First-principles data

## α-germanium monoselenide
r²SCAN results
electronic permittivity: 14.32

## Li2ZrF6 (space group P-31m)
HSE results
electronic permittivity: 2.17
lowest optical vibration at Γ: 167 cm⁻¹
highest vibration at Γ, with the longitudinal shift: 627 cm⁻¹

## CaNbO4H (space group Pc, No. 7)
r²SCAN results
electronic permittivity: 4.21
lowest optical vibration at Γ: 113 cm⁻¹
highest vibration at Γ, with the longitudinal shift: 3429 cm⁻¹
mean frequency of the polar vibrations: 169 cm⁻¹

## V2ZrO6I2 (space group P-3m1, No. 164)
r²SCAN results
electronic permittivity: 3.25
lowest optical vibration: -29 cm⁻¹
highest vibration at Γ, with the longitudinal shift: 1021 cm⁻¹
largest principal refractive index: 1.94
largest principal Born charge of Zr: 8.25 e

## potassium triselenide (space group Cmc2_1, No. 36)
r²SCAN results
electronic permittivity: 5.77

## Na2SiS3 (space group Cmc21)
r²SCAN results
electronic permittivity: 3.52
lowest optical vibration at Γ: 73 cm⁻¹
highest vibration at Γ, with the longitudinal shift: 619 cm⁻¹
mean frequency of the polar vibrations: 187 cm⁻¹

## sodium bismuthate(V) (space group Fd-3m, No. 227)
r²SCAN results
electronic permittivity: 4.61
lowest optical vibration: 79 cm⁻¹
highest vibration at Γ, with the longitudinal shift: 697 cm⁻¹
frequency of Na in step with its own copies: 129 cm⁻¹

## potassium uranate (space group I4/mmm, No. 139)
r²SCAN results
electronic permittivity: 3.58